DFT results

O vacancy in the vicinity of the a-SiO2/a-Al2O3 interface (within a-SiO2, 4.7 Å beyond interface 1, first shell of 2 Si) was studied in r2SCAN (remark: one site in one model; shallow levels aren't counted), where its preferred charge state for a Fermi level at the valence band top of amorphous Al2O3 equals 2 e and its stable charge state at the CBM of amorphous Al2O3 equals 0.00 e.